Computed values

Crystal & Case & Functional & Remark & Result \\
\hline
otherwise H-terminated Si(001)-(2×1) & reaction Ge2H6(g) → Ge2H5* + H* (dissociative adsorption) at the two atoms of one dimer (bare Si and bare Si), 2.36 nm² supercell & transition-state theory on RPBE//r2SCAN+rVV10 & r2SCAN+rVV10 missed its lab check on barriers & log10 of the rate of crossing the barrier in s⁻¹ (from the gas at 1 Torr, per free site, 400 °C) -1.5; log10 of the rate of crossing the barrier in s⁻¹ (from the gas at 1 Torr, per free site, 600 °C) -0.8; log10 of the rate of crossing the barrier in s⁻¹ (from the gas at 1 Torr, per free site, 800 °C) -0.3; log10 of the rate of crossing the barrier in s⁻¹ (from the gas at 1 Torr, per free site, 1000 °C) 0.1 \\
hydroxylated α-cristobalite SiO2(101) with 4.9 single silanols per nm² & reaction O-SiCl3* + NH3 → O-SiCl2(NH2)* + HCl (co-reactant's ligand exchange; following O-H* + SiCl4 → O-SiCl3* + HCl; the grafted Si is bonded to one O of the surface), 1.63 nm² supercell & transition-state theory on HSE06-D3(BJ)//r2SCAN+rVV10 & r2SCAN+rVV10 missed its lab check on barriers; the products lie above the transition state & log10 of the rate of crossing the barrier in s⁻¹ (from the gas at 1 Torr, per free site, 100 °C) 3.4; log10 of the rate of crossing the barrier in s⁻¹ (from the gas at 1 Torr, per free site, 200 °C) 3.3; log10 of the rate of crossing the barrier in s⁻¹ (from the gas at 1 Torr, per free site, 300 °C) 3.2; log10 of the rate of crossing the barrier in s⁻¹ (from the gas at 1 Torr, per free site, 400 °C) 3.2; log10 of the rate constant of crossing the barrier in s⁻¹ (from the adsorbed state, 100 °C) 4.9; log10 of the rate constant of crossing the barrier in s⁻¹ (from the adsorbed state, 200 °C) 6.7 \\
F-terminated Si0.5Ge0.5(100)-(2×1) surface with one F per dimer atom & etch step F2(g) → F (on a further Ge) + F (on a further Si), with the surface's Ge-Si parted (the first reaction of F2 near the Si-Ge back bond of (*Ge)SiF3; once the site has reacted with 2 F2), at a site where one Ge atom starts bonded to Si at 2.36, Ge at 2.43, Ge at 2.44, Ge at 2.45 Å, 1.22 nm² cell & transition-state theory on RPBE//r2SCAN+rVV10 & r2SCAN+rVV10 missed its lab check on barriers; another bond may react more easily; one random arrangement of the alloy; the saddle may be that of another motion & log10 of the rate of crossing the barrier in s⁻¹ (from the gas at 1 Torr, per free site, 25 °C) -2.6; log10 of the rate of crossing the barrier in s⁻¹ (from the gas at 1 Torr, per free site, 250 °C) 0.0; log10 of the rate of crossing the barrier in s⁻¹ (from the gas at 1 Torr, per free site, 600 °C) 1.5 \\